{"compound": "SnCa2S3O", "space_group": "Pmc21, no. 26", "method": "PBEsol", "direction-averaged hole mass mh (harmonic mean) [m₀]": 0.619}
{"compound": "SnIn2O5", "space_group": "Cmcm, no. 63", "method": "r2SCAN", "remark": "doubtful", "direction-averaged hole mass mh (harmonic mean) [m₀]": 1.156}